Calculated properties

trigonal InGaMo2O8 (indium gallium molybdenum oxide) (P-3m1) was studied in HSE, where its computed smallest direct gap equals 4.148 eV.
Within DD-r2SCANH, monoclinic Mg2CdZnSe4 (magnesium cadmium zinc selenide) (Cm) (under biaxial strain of -1.6% in the (001) plane) is found to have a computed smallest direct gap of 3.240 eV.